Relaxed structures from a DFT study of these cases:
- an O vacancy with added F near the interface of Al2O3 on Ge(001)
- an O vacancy near the interface of Al2O3 on Ge(001)

They can include metastable forms and reference structures, such as a clean host or a free molecule. Learned potentials proposed many of the starting structures, and made any amorphous part.

A periodic cell (Al52FGe96H4O89, net moment 1 μB), relaxed in HSE06:
242
Lattice="11.3521 0 0 0 11.3521 0 0.9681 0.4424 29.8057" pbc="T T T"
O 8.543 8.728 0.084
Ge 2.071 1.959 0.524
Ge 4.395 4.225 0.478
Ge 5.036 10.547 0.469
Ge 7.479 1.415 0.691
Ge 10.622 4.867 0.766
Ge 1.091 6.544 0.816
Ge 7.481 7.439 0.838
Ge 9.891 9.703 0.866
Ge 3.367 0.313 1.903
Ge 5.987 2.933 1.918
Ge 0.34 3.033 1.951
Ge 3.102 5.743 1.956
Ge 5.875 8.792 2.02
Ge 8.871 5.849 2.117
Ge 0.263 8.476 2.073
Ge 8.804 0.067 2.186
Ge 1.788 10.11 3.231
Ge 10.326 1.539 3.398
Ge 7.369 4.392 3.379
Ge 4.505 7.238 3.35
Ge 4.67 1.585 3.507
Ge 1.807 4.308 3.48
Ge 10.225 7.226 3.63
Ge 7.39 9.999 3.559
Ge 0.406 0.121 4.792
Ge 8.846 2.96 4.79
Ge 5.974 5.837 4.797
Ge 3.124 8.671 4.775
Ge 6.031 0.125 4.917
Ge 3.212 2.942 4.915
Ge 0.36 5.744 4.88
Ge 8.82 8.641 4.992
Ge 4.577 10.036 6.245
Ge 1.792 1.507 6.291
Ge 7.475 1.547 6.289
Ge 10.272 4.342 6.26
Ge 4.612 4.41 6.28
Ge 1.75 7.228 6.257
Ge 7.394 7.183 6.314
Ge 10.308 10.09 6.274
Ge 8.901 0.137 7.716
Ge 0.35 2.94 7.679
Ge 6.042 2.973 7.684
Ge 3.182 5.816 7.69
Ge 8.861 5.76 7.678
Ge 0.335 8.633 7.688
Ge 5.987 8.635 7.691
Ge 3.212 11.443 7.693
Ge 4.635 1.523 9.11
Ge 10.327 1.539 9.133
Ge 7.48 4.347 9.113
Ge 1.772 4.365 9.117
Ge 4.599 7.218 9.117
Ge 10.272 7.184 9.109
Ge 1.792 10.032 9.081
Ge 7.445 10.041 9.106
Ge 3.193 2.915 10.534
Ge 8.9 2.941 10.539
Ge 6.052 5.786 10.47
Ge 3.16 8.617 10.518
Ge 8.841 8.591 10.529
Ge 0.446 11.484 10.495
Ge 0.351 5.786 10.555
Ge 6.071 11.483 10.557
Ge 10.351 10.055 11.809
Ge 4.633 4.392 11.865
Ge 4.564 10.061 11.9
Ge 1.786 1.514 12.037
Ge 7.514 1.548 12.003
Ge 10.316 4.321 11.986
Ge 1.771 7.226 11.985
Ge 7.411 7.155 11.972
Ge 6.017 3.006 13.335
Ge 3.142 5.668 13.302
Ge 5.925 8.614 13.295
Ge 11.657 8.696 13.342
Ge 9.055 11.43 13.299
Ge 8.87 5.72 13.38
Ge 0.442 2.994 13.482
Ge 3.252 11.446 13.457
Ge 7.539 9.962 14.505
Ge 4.54 7.108 14.716
Ge 10.306 7.19 14.726
Ge 4.748 1.521 14.814
Ge 10.41 1.47 14.93
Ge 2.183 4.057 14.922
Ge 7.534 4.22 14.864
Ge 1.766 10.025 14.868
Ge 6.737 0.464 15.776
Ge 0.602 5.735 15.779
Ge 6.293 5.975 16.022
Ge 8.637 8.459 16.04
Ge 8.441 2.26 16.134
Ge 2.853 8.25 16.151
Ge 0.555 11.52 16.514
O 7.448 7.211 16.698
O 1.55 7.029 16.822
H 11.127 5.182 16.975
H 6.428 11.372 17.2
F 1.554 1.76 17.373
O 5.939 3.11 17.425
O 9.054 9.456 17.38
Ge 4.508 1.854 17.471
O 3.53 9.107 17.481
O 5.715 5.875 17.746
O 8.647 2.412 17.965
O 3.535 3.349 17.967
O 11.567 10.856 18.044
O 6.411 9.164 18.199
Al 5.072 4.356 18.514
Al 0.929 6.739 18.547
Al 6.553 7.372 18.536
Al 1.799 3.164 18.603
Al 4.724 9.175 18.692
O 1.642 5.092 18.833
Al 7.001 2.525 18.852
O 11.345 3.093 18.99
Al 8.299 9.374 18.979
O 5.685 1.315 19.062
O 1.194 8.283 19.211
O 10.678 6.219 19.314
O 8.072 7.591 19.404
Al 11.628 9.725 19.404
Al 9.804 2.253 19.524
O 5.007 7.696 19.597
O 6.494 3.987 19.727
O 9.984 9.168 19.86
O 4.393 10.453 19.881
Al 11.116 4.605 20.022
O 4.27 4.881 19.966
O 7.636 10.704 19.98
Al 5.962 11.329 20.136
O 8.005 1.94 20.244
O 2.378 3.054 20.312
Al 9.715 7.435 20.331
Al 2.586 4.944 20.398
O 10.169 0.745 20.555
O 9.662 3.772 20.64
O 1.295 10.708 20.676
O 2.839 6.612 21.108
Al 3.042 10.5 21.076
Al 5.558 4.455 21.2
Al 8.38 0.364 21.343
O 0.935 5.011 21.302
Al 4.419 7.473 21.254
Al 8.291 3.159 21.542
Al 11.538 0.454 21.634
O 11.071 7.426 21.728
O 6.247 0.387 21.837
O 5.568 6.158 21.759
O 8.711 6.939 21.815
Al 2.654 2.385 21.91
Al 1.285 6.659 21.931
O 3.411 0.669 21.993
O 3.494 9.018 21.979
O 4.539 3.271 22.091
O 6.26 8.537 22.128
O 0.908 1.88 22.347
O 7.177 4.247 22.327
Al 7.016 6.983 22.296
O 8.7 1.733 22.523
O 8.416 10.393 22.689
Al 4.927 0.682 22.977
Al 9.956 7.109 23.064
O 11.229 10.888 23.139
Al 6.765 9.803 23.199
O 2.526 3.257 23.511
O 1.627 6.738 23.587
Al 3.863 9.121 23.731
Al 4.25 3.458 23.836
O 5.138 10.439 23.758
O 7.356 6.448 23.965
Al 9.723 10.27 23.959
Al 0.839 2.695 24.058
Al 7.058 4.597 24.106
Al 8.814 1.857 24.242
O 10.322 5.801 24.241
O 9.915 8.473 24.177
O 4.8 1.828 24.306
O 10.247 2.9 24.404
O 4.415 7.651 24.389
O 5.252 4.792 24.525
Al 1.022 10.92 24.541
O 7.332 2.781 24.56
O 2.588 10.052 24.617
Al 12.068 5.938 24.728
O 7.095 9.106 24.888
O 8.996 11.596 24.967
O 1.276 1.238 25.05
O 12.165 4.249 25.175
Al 9.894 4.397 25.387
Al 4.859 6.373 25.435
Al 7.616 7.448 25.402
O 11.194 10.066 25.559
O 8.116 4.717 25.671
Al 10.676 8.268 25.935
Al 5.151 1.462 26.043
O 11.976 6.993 26.143
O 6.558 11.725 26.176
Al 7.273 3.24 26.324
Al 6.405 9.976 26.329
O 9.016 7.637 26.429
Al 3.212 10.156 26.361
O 3.692 0.59 26.455
O 6.303 6.881 26.481
Al 2.093 1.454 26.748
O 2.728 3.114 26.65
O 3.725 5.891 26.707
Al 8.379 11.69 26.713
O 5.633 2.967 26.805
O 8.481 2.151 26.907
Al 12.225 3.848 26.953
O 10.412 4.052 27.04
O 2.723 8.519 26.959
O 4.843 9.613 26.951
O 1.666 10.984 27.211
Al 2.107 6.848 27.267
O 7.907 9.976 27.341
Al 11.244 10.582 27.422
O 11.91 2.179 27.48
O 9.969 11.754 27.544
Al 3.415 4.366 27.614
O 10.683 8.924 27.638
Al 10.113 2.278 27.757
O 1.735 5.101 27.856
Al 8.965 8.672 27.963
Al 6.373 6.827 28.291
Al 3.848 8.62 28.428
O 6.238 5.195 28.884
O 7.978 7.472 28.917
H 5.558 10.468 28.936
O 2.574 1.373 29.001
O 2.526 7.329 28.968
Al 2.112 11.053 28.981
O 5.217 7.796 29.054
H 11.004 5.014 29.205
O 11.751 10.789 29.285
O 9.588 2.582 29.421
O 3.942 3.78 29.361
O 3.272 9.934 29.436
O 7.315 0.728 29.708

A periodic cell (Al52FGe96H4O89, charge -1), relaxed in HSE06:
242
Lattice="11.3521 0 0 0 11.3521 0 0.9681 0.4424 29.8057" pbc="T T T"
O 8.532 8.715 0.075
Ge 2.058 1.963 0.512
Ge 4.38 4.221 0.476
Ge 5.019 10.54 0.465
Ge 7.46 1.406 0.685
Ge 10.601 4.856 0.754
Ge 1.072 6.531 0.808
Ge 7.463 7.429 0.834
Ge 9.879 9.694 0.862
Ge 3.343 0.301 1.895
Ge 5.962 2.914 1.915
Ge 0.312 3.016 1.939
Ge 3.075 5.725 1.956
Ge 5.85 8.777 2.013
Ge 8.847 5.829 2.109
Ge 0.238 8.455 2.071
Ge 8.777 0.048 2.178
Ge 1.762 10.086 3.224
Ge 4.48 7.218 3.343
Ge 10.298 1.517 3.387
Ge 7.344 4.371 3.374
Ge 4.64 1.565 3.509
Ge 1.777 4.285 3.476
Ge 10.198 7.202 3.628
Ge 7.365 9.978 3.555
Ge 0.369 0.089 4.777
Ge 8.814 2.93 4.782
Ge 5.941 5.809 4.789
Ge 3.092 8.641 4.769
Ge 5.999 0.094 4.917
Ge 3.172 2.914 4.919
Ge 0.327 5.713 4.881
Ge 8.787 8.612 4.99
Ge 4.542 9.997 6.242
Ge 1.743 1.464 6.282
Ge 7.444 1.515 6.288
Ge 10.237 4.302 6.259
Ge 4.579 4.382 6.278
Ge 7.357 7.149 6.307
Ge 1.721 7.194 6.257
Ge 10.276 10.061 6.27
Ge 0.299 2.883 7.68
Ge 6.001 2.935 7.68
Ge 8.817 5.718 7.668
Ge 3.146 5.776 7.698
Ge 0.3 8.595 7.683
Ge 5.944 8.587 7.692
Ge 3.165 11.401 7.678
Ge 8.861 11.45 7.72
Ge 4.58 1.48 9.091
Ge 1.738 4.294 9.102
Ge 7.437 4.307 9.112
Ge 10.234 7.135 9.089
Ge 4.564 7.171 9.14
Ge 1.759 9.989 9.08
Ge 7.396 9.997 9.101
Ge 10.275 1.492 9.161
Ge 3.152 2.851 10.54
Ge 6.009 5.72 10.499
Ge 11.662 5.711 10.512
Ge 8.801 8.542 10.504
Ge 3.118 8.573 10.535
Ge 0.415 11.429 10.506
Ge 6.001 11.441 10.539
Ge 8.824 2.9 10.563
Ge 10.3 9.99 11.788
Ge 4.578 4.317 11.903
Ge 1.724 7.125 11.942
Ge 4.52 10.035 11.929
Ge 7.411 1.486 12.011
Ge 10.289 4.267 11.973
Ge 7.38 7.113 11.968
Ge 1.752 1.474 12.062
Ge 9.032 11.439 13.239
Ge 3.092 5.612 13.319
Ge 5.895 8.567 13.297
Ge 11.637 8.588 13.269
Ge 5.948 2.953 13.436
Ge 8.841 5.664 13.367
Ge 11.688 2.896 13.493
Ge 3.106 11.303 13.528
Ge 7.581 9.9 14.426
Ge 4.501 7.072 14.722
Ge 10.311 7.11 14.703
Ge 4.819 1.25 14.865
Ge 10.534 1.189 14.929
Ge 2.115 3.968 14.897
Ge 7.546 4.165 14.892
Ge 1.5 9.962 14.897
Ge 6.875 0.351 15.815
Ge 0.585 5.66 15.809
Ge 6.314 5.985 16.012
Ge 8.684 8.443 16
Ge 8.592 2.181 16.059
Ge 2.774 8.249 16.094
Ge 0.97 0.339 16.726
O 7.46 7.235 16.674
O 1.524 6.976 16.835
H 11.104 5.11 16.998
H 6.54 11.216 17.208
Ge 4.636 2.093 17.322
O 9.036 9.459 17.342
O 6.026 3.305 17.372
O 3.498 9.075 17.434
O 5.721 5.964 17.752
O 8.719 2.436 17.917
O 3.623 3.439 17.986
O 11.574 10.801 18.033
O 6.365 9.206 18.162
Al 6.558 7.444 18.512
F 2.298 1.402 18.587
Al 5.115 4.479 18.551
Al 0.951 6.76 18.561
Al 4.676 9.184 18.656
O 5.682 1.368 18.803
Al 7.07 2.608 18.766
Al 1.962 3.083 18.819
O 1.657 5.125 18.929
O 11.471 3.065 18.998
Al 8.341 9.414 18.953
O 10.687 6.248 19.303
O 1.228 8.278 19.28
O 8.068 7.644 19.401
Al 11.657 9.74 19.397
Al 9.877 2.262 19.473
O 5.014 7.75 19.617
O 6.504 4.007 19.728
O 9.993 9.197 19.844
O 4.381 10.52 19.808
O 7.627 10.761 19.901
Al 11.21 4.638 19.99
O 4.299 4.958 20.003
Al 5.948 11.404 19.977
O 8.009 1.989 20.181
Al 9.731 7.467 20.312
O 2.457 3.234 20.501
Al 2.616 5.058 20.485
O 10.167 0.784 20.553
O 9.722 3.787 20.571
O 1.295 10.72 20.712
Al 3.054 10.568 21.036
Al 5.581 4.478 21.219
O 2.891 6.688 21.211
Al 8.31 0.426 21.297
O 0.92 5.13 21.348
Al 4.485 7.543 21.291
Al 8.331 3.209 21.475
Al 11.539 0.483 21.624
O 6.237 0.546 21.661
O 11.07 7.532 21.729
O 5.591 6.173 21.781
O 8.737 6.949 21.798
Al 1.287 6.779 21.939
O 3.435 0.716 21.982
Al 2.68 2.405 21.991
O 3.535 9.105 21.962
O 4.625 3.278 22.146
O 6.266 8.522 22.134
O 7.245 4.301 22.308
Al 7.053 6.972 22.281
O 0.929 1.897 22.375
O 8.685 1.78 22.483
O 8.364 10.439 22.671
Al 4.994 0.761 22.895
Al 9.971 7.152 23.055
O 11.213 10.927 23.141
Al 6.781 9.76 23.228
O 2.565 3.274 23.571
O 1.58 6.859 23.611
Al 3.887 9.201 23.708
O 5.199 10.505 23.68
Al 4.296 3.474 23.873
Al 9.701 10.307 23.922
O 7.386 6.474 23.962
Al 0.849 2.718 24.075
Al 7.086 4.627 24.092
Al 8.817 1.888 24.201
O 10.318 5.838 24.238
O 9.884 8.516 24.174
O 4.833 1.828 24.301
O 10.252 2.924 24.393
O 4.428 7.722 24.383
O 7.342 2.811 24.543
O 5.279 4.833 24.532
Al 1.022 10.95 24.535
O 2.609 10.105 24.611
Al 12.061 5.979 24.723
O 7.095 9.108 24.907
O 8.995 11.628 24.944
O 1.27 1.262 25.071
O 12.159 4.286 25.171
Al 9.904 4.422 25.378
Al 4.858 6.423 25.421
Al 7.633 7.449 25.411
O 11.216 10.079 25.561
O 8.126 4.74 25.667
Al 10.676 8.299 25.931
Al 5.162 1.461 26.033
O 11.962 7.012 26.154
O 6.567 11.729 26.178
Al 7.277 3.259 26.308
O 9.028 7.648 26.437
Al 6.415 9.983 26.35
Al 3.211 10.18 26.361
O 3.696 0.612 26.462
O 6.303 6.899 26.477
O 2.721 3.139 26.652
O 3.717 5.919 26.685
Al 8.385 11.711 26.697
Al 2.098 1.475 26.774
O 5.637 2.977 26.782
O 8.476 2.17 26.906
O 4.842 9.629 26.945
Al 12.223 3.871 26.952
O 10.41 4.069 27.034
O 2.717 8.543 26.957
O 1.669 11.002 27.217
Al 2.096 6.873 27.261
O 7.922 9.991 27.343
Al 11.248 10.599 27.414
O 9.976 0.424 27.524
O 11.91 2.207 27.496
Al 3.409 4.397 27.607
O 10.684 8.947 27.638
Al 10.109 2.298 27.756
O 1.732 5.128 27.851
Al 8.971 8.681 27.973
Al 6.363 6.833 28.287
Al 3.835 8.631 28.43
O 6.217 5.201 28.878
O 7.967 7.473 28.907
H 5.55 10.463 28.928
O 2.574 1.378 28.98
O 2.513 7.344 28.964
O 5.207 7.805 29.043
Al 2.103 11.059 28.987
H 10.986 5.006 29.191
O 3.928 3.787 29.348
O 11.742 10.8 29.289
O 9.571 2.583 29.419
O 3.265 9.943 29.441
O 7.299 0.72 29.695

A periodic cell (Al52FGe96H4O89, charge -2, net moment 1 μB), relaxed in HSE06:
242
Lattice="11.3521 0 0 0 11.3521 0 0.9681 0.4424 29.8057" pbc="T T T"
O 8.536 8.747 0.076
Ge 2.077 1.967 0.517
Ge 4.401 4.237 0.469
Ge 5.046 10.552 0.458
Ge 7.482 1.42 0.689
Ge 10.626 4.874 0.758
Ge 1.095 6.55 0.811
Ge 7.484 7.449 0.832
Ge 9.889 9.71 0.866
Ge 3.371 0.314 1.888
Ge 5.988 2.937 1.909
Ge 0.339 3.034 1.938
Ge 3.102 5.746 1.951
Ge 5.875 8.797 2.014
Ge 8.872 5.853 2.106
Ge 0.262 8.479 2.067
Ge 8.803 0.071 2.185
Ge 1.792 10.11 3.218
Ge 4.506 7.239 3.342
Ge 10.329 1.542 3.39
Ge 7.372 4.394 3.367
Ge 4.671 1.585 3.496
Ge 1.807 4.306 3.471
Ge 10.227 7.225 3.624
Ge 7.391 9.998 3.557
Ge 0.407 0.116 4.771
Ge 8.845 2.959 4.78
Ge 5.974 5.834 4.783
Ge 3.123 8.668 4.765
Ge 6.029 0.124 4.912
Ge 3.212 2.938 4.906
Ge 0.36 5.74 4.874
Ge 8.823 8.639 4.987
Ge 4.574 10.03 6.238
Ge 1.79 1.494 6.272
Ge 7.477 1.545 6.282
Ge 10.271 4.335 6.254
Ge 4.615 4.407 6.268
Ge 1.751 7.225 6.251
Ge 7.394 7.177 6.299
Ge 10.316 10.091 6.261
Ge 8.903 0.13 7.702
Ge 0.347 2.918 7.662
Ge 6.038 2.967 7.676
Ge 3.182 5.806 7.679
Ge 8.856 5.755 7.668
Ge 0.336 8.631 7.678
Ge 5.989 8.625 7.678
Ge 3.203 11.434 7.684
Ge 4.627 1.512 9.097
Ge 10.325 1.527 9.131
Ge 1.774 4.336 9.093
Ge 7.476 4.342 9.106
Ge 4.599 7.21 9.106
Ge 10.269 7.181 9.09
Ge 1.788 10.026 9.083
Ge 7.451 10.029 9.088
Ge 3.18 2.888 10.531
Ge 8.895 2.937 10.532
Ge 0.342 5.749 10.505
Ge 6.045 5.778 10.47
Ge 3.168 8.606 10.511
Ge 8.844 8.585 10.516
Ge 0.435 11.469 10.506
Ge 6.063 11.463 10.529
Ge 10.338 10.03 11.82
Ge 4.628 4.368 11.86
Ge 1.765 7.169 11.922
Ge 4.571 10.058 11.899
Ge 7.501 1.523 11.974
Ge 10.332 4.304 11.973
Ge 7.413 7.15 11.966
Ge 1.782 1.498 12.058
Ge 6.015 2.982 13.328
Ge 3.13 5.645 13.29
Ge 5.926 8.604 13.299
Ge 11.709 8.639 13.281
Ge 9.056 11.465 13.291
Ge 8.87 5.697 13.359
Ge 11.735 2.936 13.504
Ge 3.203 11.372 13.472
Ge 7.531 9.992 14.493
Ge 4.518 7.101 14.713
Ge 10.307 7.183 14.679
Ge 4.717 1.5 14.787
Ge 2.155 4.035 14.905
Ge 7.553 4.191 14.861
Ge 1.599 10.05 14.875
Ge 10.518 1.283 14.988
Ge 6.731 0.498 15.776
Ge 0.592 5.739 15.781
Ge 6.289 5.959 16.006
Ge 8.624 8.448 15.997
Ge 8.532 2.225 16.09
Ge 2.805 8.295 16.087
Ge 10.967 10.507 16.417
O 7.423 7.224 16.686
O 1.513 7.051 16.827
H 11.122 5.181 16.98
H 6.403 11.402 17.198
Ge 4.441 1.925 17.44
O 3.557 9.056 17.446
O 9.021 9.364 17.43
O 5.967 3.106 17.451
F 1.72 1.85 17.606
O 5.746 5.865 17.755
O 8.671 2.396 17.956
O 3.595 3.466 17.981
O 11.534 10.713 18.058
O 6.419 9.168 18.243
Al 5.115 4.361 18.537
Al 0.934 6.74 18.549
Al 6.548 7.361 18.524
Al 1.831 3.198 18.624
Al 4.713 9.168 18.68
Al 7.007 2.483 18.838
O 1.675 5.13 18.859
O 11.354 3.15 19.037
Al 8.264 9.339 19.024
O 5.698 1.302 19.129
O 10.669 6.222 19.324
O 1.208 8.233 19.326
O 8.045 7.555 19.441
Al 11.623 9.681 19.448
Al 9.829 2.284 19.491
O 4.999 7.691 19.598
O 6.542 3.953 19.775
O 9.959 9.146 19.907
O 4.389 10.434 19.89
O 4.319 4.908 19.997
O 7.647 10.691 20.02
Al 11.111 4.624 20.055
O 8.034 1.904 20.229
Al 5.965 11.303 20.165
O 2.416 3.107 20.344
Al 9.704 7.416 20.343
Al 2.62 4.973 20.409
O 10.208 0.764 20.56
O 9.642 3.793 20.65
O 1.297 10.693 20.708
Al 3.043 10.498 21.073
Al 5.581 4.466 21.219
O 2.876 6.612 21.168
Al 8.49 0.365 21.297
O 0.942 5.039 21.322
Al 4.445 7.486 21.262
Al 8.252 3.165 21.494
Al 11.572 0.467 21.635
O 11.066 7.431 21.741
O 5.589 6.173 21.788
O 8.709 6.95 21.844
Al 2.675 2.411 21.917
Al 1.293 6.689 21.927
O 6.196 11.585 21.927
O 3.394 0.674 22.009
O 3.495 9.03 21.999
O 4.564 3.271 22.113
O 6.241 8.566 22.125
Al 7.018 7.023 22.312
O 0.925 1.899 22.357
O 7.182 4.248 22.351
O 8.672 1.744 22.505
O 8.452 10.411 22.663
Al 4.87 0.653 23.027
Al 9.965 7.122 23.074
Al 6.734 9.917 23.108
O 11.228 10.916 23.15
O 2.54 3.273 23.526
O 1.599 6.789 23.597
Al 3.843 9.113 23.748
Al 4.263 3.468 23.845
O 5.095 10.433 23.843
O 7.348 6.468 23.98
Al 9.714 10.285 23.951
Al 0.849 2.708 24.056
Al 7.067 4.613 24.113
Al 8.808 1.87 24.216
O 9.925 8.49 24.184
O 4.788 1.833 24.327
O 10.316 5.813 24.257
O 10.246 2.907 24.405
O 4.398 7.643 24.401
O 5.262 4.796 24.545
Al 1.014 10.937 24.549
O 7.329 2.784 24.573
O 2.567 10.056 24.629
Al 12.062 5.955 24.729
O 7.106 9.157 24.841
O 8.991 11.617 24.963
O 1.278 1.254 25.06
O 12.168 4.264 25.173
Al 9.891 4.403 25.386
Al 4.872 6.379 25.441
Al 7.61 7.508 25.381
O 11.19 10.083 25.571
O 8.117 4.719 25.678
Al 10.675 8.284 25.934
Al 5.145 1.478 26.059
O 6.555 0.4 26.18
O 11.973 7.003 26.153
Al 7.271 3.246 26.328
Al 6.397 10.001 26.281
O 9.009 7.663 26.421
Al 3.213 10.168 26.359
O 3.69 0.601 26.469
O 6.31 6.917 26.475
O 2.728 3.123 26.652
O 3.738 5.9 26.715
Al 8.375 11.707 26.71
Al 2.092 1.464 26.761
O 5.628 2.985 26.817
O 8.471 2.164 26.937
Al 0.875 3.859 26.949
O 4.848 9.625 26.939
O 10.414 4.061 27.039
O 2.727 8.529 26.955
O 1.664 10.993 27.213
Al 2.112 6.858 27.265
O 7.898 9.991 27.319
Al 11.242 10.591 27.424
O 9.968 0.413 27.542
O 11.91 2.192 27.487
Al 3.422 4.374 27.612
O 10.678 8.935 27.642
Al 10.112 2.29 27.763
O 1.74 5.112 27.849
Al 8.956 8.693 27.953
Al 6.379 6.845 28.282
Al 3.855 8.631 28.419
O 6.244 5.211 28.873
O 7.98 7.487 28.907
H 5.574 10.472 28.924
O 2.575 1.381 28.99
O 2.53 7.34 28.963
O 5.22 7.807 29.049
Al 2.112 11.061 28.98
H 11.011 5.029 29.193
O 3.948 3.79 29.348
O 11.752 10.799 29.285
O 9.603 2.591 29.43
O 3.278 9.945 29.424
O 7.327 0.732 29.692
